Calculated properties

When the recoil ejection of HfCl from the surface of rearranged form of bare monoclinic HfO2(001), then modified (added HCl: 2.8 per nm²) (HfCl given 17.85 eV along the outward surface normal as one unit, bound by 5 Hf-O bonds, Hf 2.05 Å beneath the top atom, 1.06 nm² cell, T = 0 K, one MD run, leaving fragment counted as the kicked atoms and any ligands that stayed on them, without those that detached) is calculated with r2SCAN molecular dynamics, the m_sph of the departing fragment at t = 122.8 fs is 0.00 μ_B, the m_sph of the departing fragment at t = 157.3 fs is 0.00 μ_B, the m_sph of the departing fragment at t = 196.3 fs is 0.00 μ_B, the m_sph of the departing fragment at t = 236.8 fs is 0.00 μ_B and the m_sph of the departing fragment at t = 282.94 fs is 0.00 μ_B.